DFT results

Within LAK on r²SCAN geometries, an O atom (bonded to 1 In and 3 Ga; 3.97 Å from the defect) at interstitial H (charge +1; as a hydroxyl; nearest metals Ga at 2.4 Å, In at 2.6 Å, Zn at 2.7 Å, Zn at 2.7 Å and Ga at 2.9 Å) in amorphous InGaZnO4 (cooled at 3 K/ps) (remark: such values missed their lab check; a learned potential made the glass) is found to have a quadrupole coupling C_Q of ¹⁷O of -2.97 MHz.
Within r2SCAN, an isolated 1.72 nm thick (110) slab of PtAl (space group P2_13, No. 198) (30-atomic-layer slab with two Al-terminated surfaces, each cleaved 0.65 Å above the underlying mixed Al–Pt layer) is found to have a relaxed interlayer spacing (layers 1 and 2 from the top) of 0.552 Å, a relaxed interlayer spacing (layers 2 and 3 from the top) of 0.596 Å and a relaxed interlayer spacing (layers 3 and 4 from the top) of 0.283 Å.
Sn(NMe2)4 adsorbed on fluorinated monoclinic ZrO2(-111), with 18.0 F per nm² (non-dissociative adsorption, θ = 0.75 nm⁻²) was studied in HSE06-D3//r²SCAN+rVV10 (remark: not checked against measurements; the surface is metastable, as it has a lower form; a bond of the surface opens), where its adsorption energy (negative if bound) equals -2.35 eV.
Within PBEsol, the band of the Sn-H stretch of SnH bonded to three Si (one mode per cell) at the reacting site before the step Cl* + H* → HCl(g) (at neighbouring atoms of two dimers in one row (Si-Cl and Sn-H)) on otherwise adsorbate-free Si(001)(2×1) (computational cell 2.4 nm² in area) is found to have a harmonic wavenumber of 1812 cm-1.
A surface O atom (bonded to H and Si, and to Zr of the adsorbate; level with the adsorbate-free surface's top heavy atom) beside the adsorbed product of the step O-Zr(C5H5)(NMe2)2* + H → O-Zr(C5H5)(NMe2)* + HNMe2 (earlier: ZrCp(NMe2)3 binds at O-H and loses NMe2 as HNMe2) on low-cristobalite SiO2 (101) facet terminated by single silanols at 4.9/nm² (adsorbed at a surface density of 0.61 × 10¹⁴ per cm²) was studied in r²SCAN on r²SCAN+rVV10 geometries (remark: the product may have lower forms), where its Bader charge of O (ground state) equals -1.47 e.
Within r2SCAN, an In atom (bonded to 5 O and 1 H; to 6 O without the defect; 1.93 Å from the defect) at an O vacancy holding one H (charge +1; as H on metal; the missing O was bonded to 2 In and 2 Zn; nearest metals In at 2.1 Å, Zn at 2.2 Å, In at 2.5 Å, Zn at 2.7 Å and Zn at 2.7 Å) in indium zinc oxide (amorphous, 1 In per 3 Zn) (remark: not checked against measurements; a learned potential made the glass; without the cell's charged background, about 0.2 eV higher per unit of positive charge; with the core hole its sign may differ) is found to have an initial-state In 1s binding-energy shift (relative to its element's mean in the defect-free film) of 0.28 eV and an initial-state In 1s binding-energy shift (relative to the same atom without the defect) of 0.34 eV.
W on B's site in BN (space group F-43m) (charge +1, 2 unpaired electrons, no free-carrier scattering, 1e20 defects/cm³) was studied in PBEsol (partly with r²SCAN force constants) + T-matrix and Boltzmann transport (remark: the same calculation in r2SCAN missed its lab check on dopants that give free carriers; leaves out scattering by the defect's spin or reorientation; from a small supercell, whose images affect the defect strongly), where its mean phonon-defect scattering rate from the mass change alone (3 THz) equals 10 ns⁻¹, its mean phonon-defect scattering rate from the mass change alone (4 THz) equals 93 ns⁻¹, its mean phonon-defect scattering rate from the mass change alone (6 THz) equals 480 ns⁻¹, its mean phonon-defect scattering rate from the mass change alone (8 THz) equals 110 ns⁻¹, its mean phonon-defect scattering rate from the mass change alone (12 THz) equals 54 ns⁻¹ and its mean phonon-defect scattering rate from the mass change alone (16 THz) equals 58 ns⁻¹.
Within r²SCAN+rVV10, RuCp2 adsorbed on bare bixbyite Y2O3(111) (non-dissociative adsorption, θ = 0.52 nm⁻²) is found to have a shortest bond from adsorbate C to surface Y of 2.95 Å, a largest change in Ru-C bond length on adsorption of -0.014 Å and a largest change in C-C bond length on adsorption of 0.011 Å.
Within RPBE + transition-state theory with r²SCAN vibrations, zirconium disilicide (space group Cmcm, No. 63) (0.2 atomic percent excess zirconium) (remark: the same calculation in r2SCAN missed its lab check on diffusion in compounds; a lower path may exist) is found to have a Arrhenius activation energy at 300 °C of the net-transport (not tracer) diffusivity of whole formula units (along c) of 1.78 eV, a log10 of the net-transport (not tracer) diffusivity of whole formula units in cm²/s at 100 °C (along c) of -31.5, a log10 of the net-transport (not tracer) diffusivity of whole formula units in cm²/s at 300 °C (along c) of -23.2 and a log10 of the net-transport (not tracer) diffusivity of whole formula units in cm²/s at 400 °C (along c) of -20.9.
The point defect Pt_{C} in 4H-silicon carbide (4H, C k site, neutral defect, directionally averaged) was studied in PBEsol (partly with r²SCAN force constants) + T-matrix and Boltzmann transport (remark: the same calculation in r2SCAN missed its lab check; from a small supercell, whose images affect the defect strongly), where its threshold defect concentration (lowering the lattice thermal conductivity at 300 K by 10%) equals 1.1e+18 cm⁻³ and its threshold defect concentration (lowering the lattice thermal conductivity at 300 K by 50%) equals 2.1e+19 cm⁻³.
the Σ11 (113)[1-10] symmetric tilt grain boundary in L12 Al3Sc was studied in LAK + Landauer transport (remark: the same calculation in r2SCAN missed its lab check on pure metals' clean boundaries), where its specific resistance equals 1.78 fΩ m², its mean electron reflection probability equals 50.3 % and its Landauer conductance per area equals 0.2831 ×10¹⁵ S/m².
the gas-phase reaction C2H2 → CHC + H was studied in a collision-limit estimate on r²SCAN-D4//PBE0-D3(BJ) with Lindemann falloff (remark: not checked against measurements), where its log10 of an upper bound on the rate constant in s⁻¹ (300 °C, in 100 Pa of N2) equals -36.2.
Within CCSD(T)//ωB97X-D3(BJ), the gas-phase dissociative ionization e⁻ + Bi(vinyl)3 → Bi(vinyl)2 + C2H3⁺ + 2 e⁻ (remark: not checked against measurements) is found to have a thermochemical threshold energy at 0 K of 11.03 eV.
An O atom (bonded to 3 In; 3.07 Å from the defect) at an O vacancy holding two H (charge 0; as two H on metals; the missing O was bonded to 4 In; nearest metals In at 2.0 Å, In at 2.2 Å, In at 2.3 Å, In at 2.6 Å and In at 3.7 Å) in amorphous In2O3 was studied in LAK on r²SCAN geometries (remark: such values missed their lab check; a learned potential made the glass), where its quadrupole coupling C_Q of ¹⁷O equals 5.08 MHz.
Within r2SCAN, vacancy-compensated Er-doped Pca2₁ HfO2, Er on 6.25% of cation sites and vacancies on 1.56% of O sites ((111) layer strained biaxially by -2%, random alloy modelled by a single Hf30Er2O63 SQS, no domain walls, long axis as 1 and polarization direction as 3, fluorite taken as the nonpolar reference) (remark: not checked against measurements) is found to have an elastic constant C11 of 417 GPa, an elastic constant C22 of 414 GPa, an elastic constant C33 of 410 GPa, an elastic constant C23 of 143 GPa, an elastic constant C13 of 138 GPa and an elastic constant C12 of 174 GPa.
Within r²SCAN+rVV10, NEt3 adsorbed on bare Co(0001) (non-dissociative adsorption, θ = 1.19 nm⁻²) is found to have a shortest bond from adsorbate N to surface Co of 2.28 Å, a largest change in C-N bond length on adsorption of 0.029 Å and a largest change in C-H bond length on adsorption of -0.011 Å.
gaseous BCl2BCl was studied in ωB97M-V//ωB97X-D3(BJ) (remark: not checked against measurements), where its adiabatic ionization energy equals 7.52 eV.
Within r²SCAN+rVV10//rev-vdW-DF2, Si2* → 2 Si* on Al/Ir-terminated IrAl(110) (remark: not checked against measurements) is found to have a reaction energy (each species adsorbed separately) of -0.82 eV.
Within HISS, an N vacancy near the interface of Si3N4 on the polar faces of Al0.25Ga0.75N (depth 3.3 Å in Al0.25Ga0.75N, interface 2 = N-polar (000-1) Al0.25Ga0.75N meeting Si3N4, 1 Al + 3 Ga nearest neighbours) (remark: one site in one model; the same calculation in HSE06 missed its lab check) is found to have a transition level above valence band of Al0.25Ga0.75N (+1/-1) of 3.30 eV.
Within PBEsol (partly with r²SCAN force constants) + T-matrix and Boltzmann transport, the point defect Sb_{Al} in zincblende aluminium phosphide (space group F-43m, No. 216) (neutral charge state) (remark: the same calculation in r2SCAN missed its lab check; from a small supercell, whose images affect the defect strongly; the force constants are rough) is found to have a threshold defect concentration (lowering the lattice thermal conductivity at 300 K by 10%) of 1.5e+18 cm⁻³ and a threshold defect concentration (lowering the lattice thermal conductivity at 300 K by 50%) of 3.3e+19 cm⁻³.
Within scalar-relativistic Hartree-Fock, an isolated neutral Cl–Cr atom pair (pair energy minus the sum of the isolated-atom energies, lowest state found) (remark: not checked against measurements) is found to have an interaction energy (0.2 Å apart) of 7859.3 eV, an interaction energy (0.25 Å apart) of 5015.1 eV, an interaction energy (0.3 Å apart) of 3288.7 eV, an interaction energy (0.35 Å apart) of 2244.3 eV, an interaction energy (0.4 Å apart) of 1581.6 eV and an interaction energy (0.45 Å apart) of 1144.5 eV.
Within r2SCAN, scandium-doped wurtzite GaN (25% of cation sites) ((0001)-oriented film at -2% biaxial strain, single Ga36Sc12N48 special quasirandom structure) (remark: not checked against measurements) is found to have a static permittivity perpendicular to c (at fixed strain) of 10.08 and a static permittivity along c (at fixed strain) of 11.74.
The reaction Ti* + 4 F* + 4 Al(CH3)3(g) → Ti vacancy + Ti(CH3)4(g) + 4 AlF(CH3)2(g) at a top Ti atom (originally bonded to 4 O and 2 F) on (101) facet of anatase TiO2, fluorinated with 10.3 F per nm² (periodic surface cell, 1.16 nm² in area) was studied in HSE06-D3(BJ)//r²SCAN+rVV10 (remark: r2SCAN+rVV10 missed its lab check on which materials etch), where its overall reaction energy per atom removed equals 4.30 eV.
Within r²SCAN on r²SCAN+rVV10 geometries, a surface Ru atom (bonded to O and 9 Ru, and to C of the adsorbate; 1.0 Å below the adsorbate-free surface's top heavy atom) beside the adsorbed product of the step Ru(EtCp)2 → C14H17Ru* + H* (Ru(EtCp)2 dissociates at a C-H bond of an ethyl's CH3) on Ru(0001), with a quarter layer of O in hcp hollows (2×2) (coverage 0.99 per nm²) (remark: the product may have lower forms) is found to have a Bader charge of Ru (ground state) of 0.33 e and a Bader charge of Ru (with the core hole, counting its charge) of -0.01 e.